DFT results

Ca3GeN (Pnma); r2SCAN+rVV10; ratio of the highest to the middle plasma frequency: 9.7